DFT results

1. P diffusion into the Mo(111) surface, 1.9 P atoms/nm² coverage, out of the favoured surface site into the favoured site 2.15 to 4.3 Å below the surface: RPBE on rescaled rev-vdW-DF2 geometries (remark: not checked against measurements; run without spin, though it may be magnetic; the saddle leads to a state with a displaced host atom) energy barrier for the entire pathway, neglecting zero-point vibrational energy 5.57 eV